- Be2Ga5Si2BAs10 (I-4): r2SCAN meta-GGA elastic shear modulus 58 GPa, modulus of elasticity in tension 141 GPa